DFT results

| Crystal | Space group | Method | Result |
|---|---|---|---|
| rhombohedral AcFrPo₂ | R3̄m, No. 166 | r2SCAN+rVV10 | magnetic moment 0.00 μB/atom |
| orthorhombic Nb₂Se₅Zn₂ | Pca2₁, No. 29 | r2SCAN+rVV10 | maximum local magnetic moment 0.90 μB; μ_0M_s 0.00 T; absolute spin polarisation at the Fermi level 0.00 %; energy by which FM order is favored over the best competing order -59 meV per magnetic atom |